First-principles data

PET-OMAD-S (machine-learned potential) run on La4AgAu3Si4 in Imm2, no. 44 (remark: doubtful: the cell and its end members may not have kept one structure) finished: enthalpy of mixing ΔH_mix from the P63/mmc end members LaAuSi and LaAgSi = 2.804 meV atom⁻¹
GGA-PBEsol run on V2PtSi2 in P4/mbm, no. 127, (100) face, film thickness 12.4 Å finished: net magnetic moment μ = 0.19 μB/atom